{"formula": "Zn₁₇V₆O₃₂", "sg": "P1̄", "xc": "a learned potential, quasi-harmonic to first order, on a structure that the potential relaxed and DFT didn't", "mean linear thermal expansion at 300 K by a learned potential [10⁻⁶/K]": 11.0, "mean linear thermal expansion from 300 to 1000 K by a learned potential [10⁻⁶/K]": 12.4, "mean Grüneisen parameter at 300 K by a learned potential": 1.45, "thermal pressure coefficient at 300 K by a learned potential [MPa/K]": 4.33}
{"formula": "Zr₂N₂ICl", "sg": "P2/m", "xc": "r2SCAN+rVV10", "volume [Å³/atom]": 19.3}